First-principles data

r²SCAN+rVV10 run on C8H10K2N2Zn in C2/c, monoclinic, (0 1 0) surface, top layer 2 H, then half a plane of H and 2 C finished: E_surf = 0.17 J m⁻²
DFT-r2SCAN run on Al11Cr4 in P-1, triclinic, (1 0 -1) surface, top layer Al, then Al and CrAl3 finished: E_surf = 1.37 J m⁻²
DFT-r2SCAN run on Ca2BN2H in Pnma, orthorhombic, (1 0 0) surface, top layer Ca, then H finished: E_surf = 1.06 J m⁻²
DFT-r2SCAN run on SnGa2Au2 in P63/mmc, hexagonal, (10-11) surface, top layer Ga, then GaSn finished: E_surf = 0.84 J m⁻²
r²SCAN+U run on CrMnY2O6 in P21/c, monoclinic, (0 1 0) surface, top layer 2 O, then Y, pattern: 2 of 2 that end so finished: E_surf = 1.42 J m⁻²
r²SCAN+U run on GaInNiF6 in P312, trigonal, (11-20) surface, top layer F, then F finished: E_surf = 0.54 J m⁻²
DFT-r2SCAN run on KTeOF3 in P21, monoclinic, (2 0 -1) surface, top layer half a plane of F, then K, Te, half a plane of F and O2F2 finished: E_surf = 0.13 J m⁻²
DFT-r2SCAN run on CrScN2 in R-3m, rhombohedral, (10-14) surface, top layer CrScN2, then CrScN2 finished: E_surf = 1.54 J m⁻²
DFT-r2SCAN run on Sr2P4O12·6H2O in P-1, triclinic, (0 0 1) surface, top layer H, then O, H, H and O finished: E_surf = 0.31 J m⁻²
DFT-r2SCAN run on Pr2O2Se in P-3m1, (0001) surface, ending in O over Pr finished: E_surf = 1.01 J m⁻²
r²SCAN+rVV10 run on VRbP2S7 in C2, monoclinic, (0 0 1) surface, top layer half a plane of Rb, then S finished: E_surf = 0.23 J m⁻²
DFT-r2SCAN run on PdGeF6 in R-3, rhombohedral, (0001) surface, top layer half a plane of Pd, then 3 F finished: E_surf = 0.69 J m⁻²
r²SCAN+rVV10 run on Nd7S6Cl9 in P2/c, (010) surface, ending in 2 Cl over 2 Cl and 2 Cl finished: E_surf = 0.42 J m⁻²
r²SCAN+U run on WCrLaCaO6 in Pc, monoclinic, (0 1 0) surface, top layer 2 O, then Ca finished: E_surf = 1.40 J m⁻²
DFT-r2SCAN run on CoV2S4 in C2/m, (110) surface, ending in S over V finished: E_surf = 0.73 J m⁻²
DFT-r2SCAN run on LiGeTaO5 in C2/c, monoclinic, (0 0 1) surface, top layer half a plane of LiGeO, then O finished: E_surf = 1.12 J m⁻²